Calculated properties

With r2SCAN+rVV10, we obtain for an F atom (bonded to Xe) of intact adsorbed XeF2 on bare, unpassivated (-111) surface of the monoclinic polymorph of HfO2 (coverage 0.76 per nm²) (remark: at best metastable, as a reacted form is lower) a r(F-Xe) of 1.96 Å and a height relative to the topmost heavy atom of the surface before adsorption of 3.3 Å. With PBEsol + defect scattering theory, we obtain for one excess P atom in RhSi [Pnma, No. 62] (having taken the site of one Si, which it pushed off) (remark: not checked against measurements; only the initial slope, as a whole at.% may add far less; less reliable, as a host atom has left its site; may depend on the cell's size; probably only metastable against splitting into two defects; may not be converged with the cell's size) an average residual resistivity per at.% over crystal directions, dilute limit of 210 μΩ cm per at.%. With r2SCAN on rescaled PBEsol geometries, we obtain for a free-standing 0.68 nm thick (111) film of Pt [Fm-3m] (3 atomic layers, with 7.5 H atoms/nm² adsorbed in an ordered layer on the top face, 300 K, current along [10-1]) (remark: not checked against measurements) a ballistic-limit G/W (chemical potential shift Δμ = -0.2 eV) of 12.6 G₀/nm, a ballistic-limit G/W (chemical potential shift Δμ = -0.1 eV) of 12.8 G₀/nm, a ballistic-limit G/W (chemical potential shift Δμ = +0.1 eV) of 12.5 G₀/nm and a ballistic-limit G/W (chemical potential shift Δμ = +0.2 eV) of 11.7 G₀/nm. Calculations on an ordered monolayer of the amine C10H6F17N (R-NH2 → RNH2*, R = 1H,1H,2H,2H-perfluorodecyl) on pristine (111) facet of Ir (2.24 molecules per nm², 1 per cell) with rev-vdW-DF2 (remark: this kind of calculation missed its lab check) yield a film thickness from the topmost atom of the uncoated substrate to the topmost atom of the monolayer, ignoring hydrogen of 10.1 Å.